Calculated properties

## manganese iron nitride MnFe₃N in P4/mmm, shear strain of +4.5% between the [001] and [110] directions
DFT-PBEsol results
net magnetic moment: 1.7 μB per atom

## Ag₂CoAl intermetallic in Fm3̄m
DFT-PBE results
net magnetic moment: 0.3 μB per atom

## FeCoPt intermetallic in Imm2
DFT-PBE results
net magnetic moment: 1.6 μB per atom

## CsFeS2 in Immm, +3% biaxial strain in the (001) plane
DFT-r2SCAN results
net magnetic moment: 0.0 μB per atom

## BaCdVO4 in I4mm
LDA+U results
net magnetic moment: 0.1 μB per atom

## hexagonal FeSe, biaxial ε_∥ = -0.75%, (0001) plane
DFT (LDA) results
net magnetic moment: 1.1 μB per atom

## Fe₇Co₄Pd₃ intermetallic in P4/mmm
DFT-PBE results
net magnetic moment: 2.0 μB per atom

## rubidium iron telluride RbFeTe₂ in C2/c, biaxial ε_∥ = -0.75%, (100) plane
DFT-PBE results
net magnetic moment: 0.0 μB per atom

## calcium iron aluminum carbide CaFe₂AlC₃ in P6₃/mmc
DFT-PBE results
net magnetic moment: 0.0 μB per atom

## tetragonal perovskite SrRuO₃ in I4/mcm
DFT-PBEsol results
net magnetic moment: 0.4 μB per atom
measured: SrRuO3 (orthorhombic perovskite, Pnma): saturation moment per atom = 0.28 μB

## iron boride Fe₄B₃ in C2/c
DFT-PBEsol results
net magnetic moment: 0.9 μB per atom

## V2Se5 in Pbam, at 3 GPa
DFT-PBEsol results
net magnetic moment: 0.2 μB per atom

## NaMnF4 in P21/c, spins ferromagnetic
DFT-PBE results
net magnetic moment: 0.7 μB per atom

## silver molybdenum oxide AgMoO₃ in Pm3̄m, cell parameters taken from AgNbO₃
DFT-PBE results
net magnetic moment: 0.1 μB per atom

## strontium ruthenium iron oxide Sr₂RuFeO₆ in P4/mmm
rSCAN results
net magnetic moment: 0.7 μB per atom

## L12 FePt₃
DFT (LDA) results
remark: not the ground state
net magnetic moment: 1.0 μB per atom
measured: FePt3 (disordered fcc, Fm-3m): saturation moment per atom = 1 μB (disordered by cold working, low temperature)

## iron gallium oxide Fe₂GaO₄ in Imma, biaxial ε_∥ = -1.2%, (001) plane
DFT-PBE results
net magnetic moment: 0.1 μB per atom
measured: unstrained Fe2GaO4 (spinel, Fd-3m): saturation moment per atom = 0.667 μB (slowly cooled)

## lead cobalt tungsten oxide Pb₂CoWO₆ in C2/m
PBE+U results
net magnetic moment: 0.0 μB per atom

## europium tantalum oxide EuTa₂O₆ in P4/mmm, biaxial ε_∥ = -2.4%, (001) plane
DFT-PBE results
net magnetic moment: 0.8 μB per atom

## vanadium tantalum niobium sulfide VTa₂NbS₈ in Pmmm
DFT-PBEsol results
net magnetic moment: 0.1 μB per atom

## strontium cadmium iron oxide Sr₃CdFe₂O₆ in C2/m, biaxial ε_∥ = +1.6%, (100) plane
DFT-PBEsol results
net magnetic moment: 0.6 μB per atom

## copper iron phosphide CuFeP in P6̄2m
DFT (LDA) results
net magnetic moment: 0.6 μB per atom

## iron cobalt magnesium carbide Fe₃Co₃Mg₂C₂ in P4mm, cell parameters taken from Fe₃Co₃Zn₂C₂
DFT-PBE results
net magnetic moment: 0.5 μB per atom

## ordered EuS₀.₅Se₀.₅ in R3̄m
r2SCAN+rVV10 results
net magnetic moment: 3.5 μB per atom